Calculated properties

With PBEsol on HSE06 geometries, we obtain for a Hf-for-Al substitution paired with a Ge-for-Al substitution in α-Al2O3 (space group R-3c) (charge state -1, total spin 1/2, approximate point group C3) a summed spin population Σρ(Al) of 0.03 electrons, a summed spin population Σρ(Ge) of 0.41 electrons, a summed spin population Σρ(Hf) of 0.15 electrons and a summed spin population Σρ(O) of 0.41 electrons.
Calculations on an O-for-N substitution paired with a Li-for-Al substitution in AlN (net charge +1, S = 1 spin state, roughly Cs-symmetric) with PBEsol on HSE06 geometries yield a summed spin population Σρ(Al) of 0.04 electrons, a summed spin population Σρ(Li) of 0.07 electrons, a summed spin population Σρ(N) of 1.89 electrons and a summed spin population Σρ(O) of 0.00 electrons.